| compound | space group | theory | result |
|---|---|---|---|
| orthorhombic Ca$_3$IrAg | #69 | DFT (r2SCAN) | average Bader volume of Ca 15.8 Å3; average Bader volume of Ir 38.7 Å3; average Bader volume of Ag 41.3 Å3 |
| tetragonal RbNa$_2$PSe$_4$ | #114 | r2SCAN+rVV10 shifted to the HSE06 gap | refractive index perpendicular to the c axis at 589 nm 2.27; refractive index n in the crystallographic c direction at λ = 589 nm 2.22 |
| orthorhombic Au$_4$SiBi | #63 | DFT (r2SCAN) | plasma frequency 4.34 eV; r.m.s. Fermi speed 6.95 ×10⁵ m/s; ρ$_{0λ}$ product 19.8 ×10⁻¹⁶ Ω m²; minimum plasma energy ħω_p 3.73 eV; ħω_p (max) 5.19 eV; resistivity × MFP along the best axis 15.0 ×10⁻¹⁶ Ω m² |
| Pd3Pt2In2 | C2/m | DFT (r2SCAN) | ħω_p (intraband, unscreened) 5.35 eV; minimum Drude plasma frequency over polarization directions 4.57 eV; Q$_{LSP}$ (−ε′/ε″) at 633 nm 0.46; percentage of solar radiation absorbed by an opaque slab 35 %; visible transmittance T$_{vis}$ at a film thickness of 10 nm 29 %; bandwidth of hyperbolic dispersion 0.00 eV |
| cubic SrIrAs | #198 | DFT (r2SCAN) | plasma frequency 2.57 eV; r.m.s. Fermi speed 5.31 ×10⁵ m/s; ρ$_{0λ}$ product 39.7 ×10⁻¹⁶ Ω m² |
| tetragonal CrMn$_2$FeN | #123 | DFT (r2SCAN) | plasma frequency 3.59 eV; r.m.s. Fermi speed 3.00 ×10⁵ m/s; ρ$_{0λ}$ product 13.5 ×10⁻¹⁶ Ω m²; minimum plasma energy ħω_p 3.32 eV; ħω_p (max) 3.71 eV; resistivity × MFP along the best axis 12.4 ×10⁻¹⁶ Ω m² |
| W3MoTe4Se4 | P3m1 | r2SCAN+rVV10 | cell volume per atom 23 Å³/atom |
| monoclinic Ca$_2$Os$_3$B$_5$ | #5 | DFT (r2SCAN) | ħω_p (intraband, unscreened) 2.57 eV; minimum Drude plasma frequency over polarization directions 1.96 eV; ħω of the lowest plasmon 19.60 eV; percentage of solar radiation absorbed by an opaque slab 59 %; visible transmittance T$_{vis}$ at a film thickness of 10 nm 37 %; bandwidth of hyperbolic dispersion 0.00 eV |